First-principles data

r2SCAN meta-GGA predicts that N_O point defect close to the interface of amorphous HfO₂ on amorphous In₂O₃ (within non-crystalline In₂O₃, 0.6 Å from interface no. 1) (remark: one site in one model; one charge is only metastable; the glass itself may hold the carrier; includes a wider rearrangement of the stack; the same calculation in HSE06 missed its lab check) has a defect level (+4/+3) above E_V of a-In₂O₃ of 1.42 eV, a defect level (+3/+2) above E_V of a-In₂O₃ of 1.15 eV, a defect level (+2/+1) above E_V of a-In₂O₃ of 1.76 eV and a defect level (+2/-1) above E_V of a-In₂O₃ of 1.42 eV.